First-principles data

DFT (r2SCAN) predicts that Mn5N3 (manganese nitride) [I4/mmm] has a calculated energy band gap of 0.00 eV.
DFT (r2SCAN) gives NaGeH3 [R3m] a calculated energy band gap of 3.25 eV.
hybrid DFT (HSE06) predicts that AlOCl [Pmmn] has a net magnetization of 0.00 μ_B/atom.
DFT-PBE gives Mg3(BO3)I3 [P-1] an average volume per atom of 30.2 Å³/atom.
DFT (r2SCAN) gives LaCrO4 [I41/amd] a formation energy of -2.83 eV atom⁻¹.
hybrid DFT (HSE06) gives Ba2CdP2 (barium cadmium phosphide) [Cmc2_1] a calculated smallest direct gap of 1.37 eV, a D_calc of 4.87 g/cm³ and a decomposition energy (negative if stable) of -63 meV/atom.
DFT (r2SCAN) gives Cs2Ta(O2)F5 [P1] a D_calc of 5.04 g/cm³, a decomposition energy (negative if stable) of 62 meV/atom and a cohesive energy of the solid of 4.89 eV atom⁻¹.
DFT-PBE predicts that U3Pd3Sb4 [I-43d] has a highest magnetic moment on any atom of 1.99 μB, a saturation magnetisation μ_0M_s of 0.30 T, an abs(P(EF)) of 99 % and an energy of the lowest non-ferromagnetic order relative to the ferromagnetic state of 6 meV per magnetic atom.
PBEsol+DMFT at 600 K gives Ni3O4 (nickel oxide) [Fd-3m] (double counting: following, kelvin: 600) a relative DMFT spectral weight of the magnetic ions at the poorer gap edge (taken as 0 for no gap or a gap set by a wide band) of 27 %.
r2SCAN+D3 gives Mg(OH)Br [P6_3mc] a calculated smallest direct gap of 3.56 eV.
r2SCAN+U gives Na4Fe3O7 [C2] (remark: the magnetic order is undecided) a highest magnetic moment on any atom of 3.97 μB, a saturation magnetisation μ_0M_s of 0.00 T, an abs(P(EF)) of 0.0 % and an energy of the lowest non-ferromagnetic order relative to the ferromagnetic state of -0.9 meV per magnetic atom.
DFT-PBE gives Na2SnS3 [C2/m] a calculated smallest direct gap of 1.62 eV.